crystal & space group & theory & remark & energy of formation [eV per atom] \\
\hline
tetragonal Nb2BaNa2O7 & I4/mmm, No. 139 & MACE-MPA-0 (machine-learned potential) & - & -2.65 \\
hexagonal AuSrP & P-6m2, No. 187 & GGA-PBEsol & doubtful: it includes the strain energy of another functional's geometry & -0.95 \\
tetragonal Al6Ni4CoIr & I4mm, No. 107 & GGA-PBEsol & - & -0.69 \\
tetragonal MnLaSb2 & P4/nmm, No. 129 & DFT-LDA & - & -0.55 \\
rhombohedral PtSrBr6 & R-3m, No. 166 & optB88-vdW & doubtful: it includes the strain energy of another functional's geometry & -1.24 \\
CuInSbTe4 & Imma & r²SCAN & - & -0.16 \\
monoclinic ordered CuBS0.5Se1.5 & Pc, No. 7 & MS0 & doubtful: it includes the strain energy of another functional's geometry & -0.18 \\
tetragonal MnK2CsS4 & I-42m, No. 121 & WC & doubtful: it includes the strain energy of another functional's geometry & -0.89 \\